Simulation summary

rev-vdW-DF2//r²SCAN+rVV10 run on bare Mo(110) surface, reaction MoO2(acac)2 → C10H13MoO6* + H* (by C-H scission; MoO2(acac)2 = bis(acetylacetonato)dioxomolybdenum) at a full inhibitor layer of acetic acid (bound by AcOH → C2H3O* + O* + ½ H2; 3.9 per nm²), 1.54 nm² periodic slab model (remark: not checked against measurements) finished: transition-state energy (relative to the separated reactants) = 0.86 eV, activation barrier (from the adsorbed state) = 3.16 eV, shift of the transition-state energy by the inhibitor (inhibited less uninhibited surface, each at its best site) = 6.69 eV, reaction energy (from the separated reactants to the adsorbed products) = 0.37 eV
r²SCAN+rVV10//rev-vdW-DF2 run on reaction Ti(N(CH3)2)Cl* → Ti(N(CH3)2)* + Cl* on Si-terminated C49-TiSi2(021) (axes a < c < b) (remark: this method puts whole depositions too far uphill) finished: reaction energy (each species adsorbed separately) = 0.25 eV
LC-ωPBE-D3(BJ)/SMD//B3LYP-D4 run on the aqueous cleavage of the Ge-Si bond of Ge(OSiH3)2(SiH3)-SiH3 (a cluster model of SiGe under its native oxide) by water, 3 further explicit waters, in pure water, direct path with no adduct (remark: this method missed its lab check; ωB97M-V's barriers for Ge and SiGe are far above those from measured etch rates) finished: Gibbs energy barrier at 25 °C (largest rise from the reactants or any minimum reached first) = 166.0 kJ/mol, log10 of the Eyring rate per bond in s⁻¹ (25 °C, in pure water) = -16.3
ωB97M-V/SMD//B3LYP-D4 with no outer waters run on water-solvated [TaO(C2H4NO2)2(OH)(H2O)] complex, distorted pentagonal bipyramidal, singlet, ligand bound by 2 amine N and 2 carboxyl O; ligand, in any protonation state: glycinate finished: HOMO energy = -10.425 eV, LUMO energy (may be a diffuse state) = 0.717 eV, continuum solvation energy = -202.5 kJ/mol, dipole moment = 8.82 D
LAK ΔSCF on r²SCAN geometries run on amorphous mixed oxide of indium, gallium and zinc in the atomic proportions 2:1:2, undefected (remark: such values missed their lab check; a learned potential made the glass) finished: change in the mean binding-energy difference O 1s less Ga 2p (relative to crystalline β-Ga2O3, mean over 4 quenched samples) = -0.33 eV, change in the mean binding-energy difference O 1s less Ga 2p (relative to crystalline β-Ga2O3, lowest of 4 quenched samples) = -0.42 eV, change in the mean binding-energy difference O 1s less Ga 2p (relative to crystalline β-Ga2O3, highest of 4 quenched samples) = -0.26 eV, scatter (1σ) of the change in the mean binding-energy difference O 1s less Ga 2p (over 4 quenched samples) = 0.08 eV, change in the mean binding-energy difference O 1s less In 3d (relative to crystalline In2O3, mean over 4 quenched samples) = 0.05 eV, change in the mean binding-energy difference O 1s less In 3d (relative to crystalline In2O3, lowest of 4 quenched samples) = -0.01 eV
transition-state theory on HSE06-D3(BJ)//r²SCAN+rVV10 run on amorphous SiO2 with 4.1 OH/nm², reaction O-[C6H15Si]* + MoO2Cl2 → O-MoOCl2(O[C6H15Si])* at a full inhibitor layer of butyl(dimethylamino)dimethylsilane (bound by SiMe2(nBu)(NMe2) + H* → SiC6H15* + C2H7N; 2.1 per nm²), less one molecule per cell,, A = 1.45 nm², P = 10 Pa (remark: not checked against measurements; an unconfirmed saddle; one patch of a glass that a learned potential made; the product can fall back, so it assumes a further step that takes 1 s; the slab has a lower form; with estimated vibrations) finished: log10 of the net rate per site in s⁻¹, ignoring competing reactions (250 °C) = -8.7, log10 of the net rate per site in s⁻¹, ignoring competing reactions (400 °C) = -9.0, log10 of the net rate per site in s⁻¹, ignoring competing reactions (550 °C) = -9.9
ωB97M-V/SMD//B3LYP-D4 run on silicon nitride wet-etch step in which water, aided by H3PO4, cleaves the Si-N bond of the model cluster Si(NH2)2F-NH2 in aqueous solution, explicit solvation by 3 further H2O, 1 mol dm⁻³ etchant, by an associative mechanism (remark: this method missed its lab check) finished: electronic energy of the reactant complex relative to the separated reactants = -62.6 kJ/mol, electronic energy of the first transition state relative to the separated reactants (Si-O forms) = -45.6 kJ/mol, electronic energy of the first intermediate relative to the separated reactants (adduct) = -92.5 kJ/mol, electronic energy of the second intermediate relative to the separated reactants (adduct) = -81.3 kJ/mol, electronic energy of the second transition state relative to the separated reactants (2 H transfers) = -67.9 kJ/mol, electronic energy of the third intermediate relative to the separated reactants (adduct) = -156.1 kJ/mol
PBEsol (partly with r²SCAN force constants) + T-matrix and Boltzmann transport run on ZnInGaO4 [R3m], gold replacing gallium (Au_{Ga}), ordered supercell, charge state 0, isotropic average (remark: the same calculation in r2SCAN missed its lab check; the real, disordered material conducts heat much less well) finished: threshold defect concentration (lowering the lattice thermal conductivity at 300 K by 10%) = 1.6e+19 cm⁻³, threshold defect concentration (lowering the lattice thermal conductivity at 300 K by 50%) = 3.3e+20 cm⁻³
RPBE run on interstitial O at the coincidence interface of C54 TiSi2(001) with Ta-terminated WC-type TaN(0001), area per solute 1.38 nm², commensurate at 7:19 surface cells, twist angle of 4.2°, in-plane strains of -1.2% and -1.8% in TaN, lattice axes labelled a < b < c (remark: the same calculation in r2SCAN missed its lab check; an idealized interface, with no sites tried inside the TaN; the conductor would break within itself first) finished: Rice-Wang change in the work of separation per solute atom (negative if embrittling) (solute on the TaN fracture surface) = -2.20 eV
PBEsol on rescaled r²SCAN geometries run on Os [P6_3/mmc], isolated 4.97 nm thick (0001) slab, 23 atomic layers thick, [11-20] transport direction, T = 300 K (remark: not checked against measurements) finished: ballistic conductance per width = 79.0 G₀/nm, ballistic conductance per cross-sectional area = 1.24 ×10¹⁵ S/m², ratio to the bulk's ballistic conductance per area = 1.04, ratio to the bulk's conductivity (at the same constant relaxation time) = 0.984
PW6B95-D3(BJ)//ωB97X-D3(BJ) run on the reactant complex of the gas-phase oxidative addition Rh(acac) + HCl → RhH(acac)Cl, triplet; acac: acetylacetonate (remark: not checked against measurements; a ground state's spin is unsure) finished: enthalpy at 298 K relative to the separated reactants = -55.4 kJ/mol
HSE06 run on Bi on W's site in free-standing monolayer 2H-WSe2 finished: highest stable charge = 1 e, lowest stable charge = -1 e
ωB97M-V//ωB97X-D3(BJ) run on gaseous SnH2(CF3)⁻, anion of: dihydrido(trifluoromethyl)tin finished: ground-state spin multiplicity = 1
PBE0-D3(BJ) run on gaseous GaH3(AsH3) finished: Ga-H distance (centre to ligand) = 1.559 Å, Ga-As distance (centre to ligand) = 2.649 Å, intrinsic atomic orbital charge on the central Ga = 0.18 e, Bader charge on the central Ga = 1.10 e
HSE06-D3(BJ)//r²SCAN+rVV10 run on otherwise clean Si(111)-2×2 with adatoms, reaction CH3* + H* → CH4(g) (recombinative desorption) at an adatom and the nearest rest atom (Si-CH3 and Ge-H), 1.54 nm² cell (remark: r2SCAN+rVV10 missed its lab check on barriers) finished: activation barrier = 3.05 eV, reverse barrier (from the adsorbed products) = 1.98 eV
optB88-vdW//rev-vdW-DF2 run on Ir(CH2CHCH2)(CO)* → Ir(CO)* + CH2CHCH2* step on the Si-terminated IrSi(011) surface, indexed with b < a < c (remark: this method puts whole depositions too far uphill) finished: reaction energy (each species adsorbed separately) = -0.02 eV
DD-PBE0 on HSE06 geometries run on baddeleyite (ZrO2), interstitial zirconium (Zr_{i}), charge -1, spin 1/2, about C1 symmetry, nucleus: O with 4 Zr at 2.14 to 2.26 Å, 2.15 Å from the atom with the most spin (remark: the sign means little, as η is near 1) finished: quadrupole coupling eQVzz/h of ¹⁷O = -0.58 MHz
ωB97X-D3(BJ) run on gaseous Ta(NtBu)(NEt2)3⁺, doublet, cation of: (tert-butylimido)tris(diethylamido)tantalum (TBTDET) finished: shortest Ta-N distance (center to ligand) = 1.765 Å, longest Ta-N distance (center to ligand) = 2.160 Å, smallest N-Ta-N angle = 99 degrees, largest N-Ta-N angle = 117 degrees
LAK on r²SCAN geometries run on Nb-doped SnO2 (P42/mnm, 6.25% of Sn sites substituted, 1.7×10²¹ cm⁻³), periodically doped with neutral impurities, r2SCAN cell parameters from before doping, excluding SOC (remark: not checked against measurements; dopant states pin the Fermi level, so the carrier count is an estimate) finished: shift of the valence band edge on doping (aligned at the host's cores) = -0.001 eV, spectral weight kept by the valence band edge = 100 %, share of the valence band edge on Nb = 0.0 %, spin splitting of the valence band edge (minority minus majority) = -0.003 eV, shift of the conduction band edge on doping (aligned at the host's cores) = 0.219 eV, spectral weight kept by the conduction band edge = 83 %
LAK on r²SCAN geometries run on β-Ga2O3 (C2/m) with Ce on 4.17% of the Ga sites (1.6×10²¹ cm⁻³), periodic array of neutral dopants, site beside 6 O, at the undoped r2SCAN lattice, site symmetry m, no spin-orbit coupling (remark: not checked against measurements; dopant states pin the Fermi level, so the carrier count is an estimate) finished: magnetic moment per dopant = 0.83 μB, magnetic moment on Ce = 0.86 μB, magnetic moment on Ce's neighbors = -0.04 μB
transition-state theory on HSE06-D3(BJ)//r²SCAN+rVV10 run on amorphous TiO2 with 4.1 OH/nm², reaction [C5H5N]H* + Hf(NMe2)4 → [C5H5N]Hf(NMe2)3* + HNMe2 (Hf(NMe2)4 = tetrakis(dimethylamido)hafnium) at a full inhibitor layer of pyridine (bound by pyridine + H* → C5H6N*; 1.4 per nm²), less one molecule per cell,, A = 1.46 nm², P = 10 Pa (remark: not checked against measurements; a higher saddle may lie on the way; a product has no bond to the surface, and might desorb; from a constrained structure, not a true saddle; one patch of a glass that a learned potential made; with estimated vibrations) finished: log10 of the net rate per site in s⁻¹, ignoring competing reactions (150 °C) = -1.6, log10 of the net rate per site in s⁻¹, ignoring competing reactions (250 °C) = 1.2, log10 of the net rate per site in s⁻¹, ignoring competing reactions (350 °C) = 2.6
PBE0-D3(BJ) run on the gas-phase reaction CuCp(C2Me2) → CuCp + butyne, C2Me2: 2-butyne, butyne: 2-butyne (remark: this method missed its lab check) finished: bond dissociation enthalpy at 298 K = 170.7 kJ/mol, reaction entropy at 298 K and 1 bar = 133 J/(mol K)
B2GP-PLYP-D3(BJ)//ωB97X-D3(BJ) run on gaseous Et2S2, name: diethyl disulfide finished: vertical ionization energy = 8.61 eV, adiabatic ionization energy = 7.74 eV, adiabatic electron affinity = 0.20 eV
optB88-vdW//rev-vdW-DF2 run on reaction Al(C2H5)2(acac)* → Al(C2H5)(acac)* + C2H5* on Al-terminated θ-CuAl2(001), acac: acetylacetonate (remark: this method puts whole depositions too far uphill) finished: reaction energy (each species adsorbed separately) = -0.22 eV